transition-state theory on r2SCAN+rVV10 run on W (110), bare, reaction MoO2Cl2 → MoOCl2* + O* at a full inhibitor layer of ethanol (bound by EtOH → C2H5O* + ½ H2; 6.7 per nm²), less one molecule per cell,, 1.48 nm² periodic slab, gas held at 10 Pa (remark: not checked against measurements; from a constrained structure, not a true saddle; the reference layer relaxed to a lower form; the top may be a constrained point on the way into the layer; the top of the way in, as none of the reaction's own was located; with estimated vibrations) finished: log10 of the reaction probability per collision (400 °C) = 0.0